First-principles data

MnF6 (R-3) was studied in r2SCAN, where its maximum local spin moment equals 1.114 Bohr magnetons.
TaK2Br6 (Fm-3m) (uniaxially strained by -1.2% along [110]) was studied in PBEsol+SOC, where its density of states within about 0.2 eV of the Fermi energy equals 0.818 states/eV per atom.
tricobalt nitride (Co3N) (P6322) (ferromagnetic (0001) sheets with alternating magnetization) was studied in v2-sregTM, where its magnetic moment equals 0.00 Bohr magnetons per atom.
Within r2SCAN, Sc2GeO5 (C2/c) (+2% [010] uniaxial strain, lateral dimensions fixed) is found to have a static dielectric constant κ of 11.6.